{"formula": "Ir3Re", "sg": "P63/mmc", "xc": "OFR2", "remark": "doubtful", "D(E) averaged from about 0.2 eV below to about 0.2 eV above EF [states/eV per atom]": 0.797}
{"formula": "GaAuP2Se6", "sg": "P-31c", "xc": "rev-vdW-DF2", "V/N [Å3/atom]": 23}
{"formula": "Hf2SeS", "sg": "P-3m1", "case": "cell parameters taken from Ti2SeS", "xc": "SOGGA", "D(E) averaged from about 0.4 eV below to about 0.4 eV above EF [states/eV per atom]": 0.395}
{"formula": "C26H26S2", "sg": "P-1", "case": "3 GPa", "xc": "r2SCAN+rVV10", "remark": "doubtful", "mh* (harmonic average over directions) [m₀]": 1.236}
{"formula": "In5Ru4Fe", "sg": "P4/mmm", "xc": "HSE06", "calculated E_gap [eV]": 0.0}
{"formula": "SrMg3SiN4", "sg": "Cm", "xc": "r2SCAN", "calculated min. direct gap [eV]": 2.410}
{"formula": "Hg2Be2SeTe3", "sg": "P3m1", "xc": "PET-OMAD-S (machine-learned potential)", "V/N [Å3/atom]": 27}
{"formula": "Sn3Cd5", "sg": "P4/mmm", "xc": "rev-vdW-DF2", "V/N [Å3/atom]": 25}
{"formula": "NiTe (nickel monotelluride)", "sg": "I4/m", "xc": "LDA (VWN)", "D(E) averaged from about 0.2 eV below to about 0.2 eV above EF [states/eV per atom]": 0.692}
{"formula": "Sr2Cu2BiSb", "sg": "P-4m2", "case": "on the lattice of Ca2Cu2BiSb", "xc": "BEEF-vdW", "D(E) averaged from about 0.4 eV below to about 0.4 eV above EF [states/eV per atom]": 0.070}
{"formula": "Na2HfF6 (sodium hexafluorohafnate(IV))", "sg": "Immm", "xc": "SevenNet-l3i5 (machine-learned potential)", "V/N [Å3/atom]": 13}
{"formula": "Ni12Pd3Mn", "sg": "P4/mmm", "xc": "r2SCAN+rVV10", "calculated E_gap [eV]": 0.0}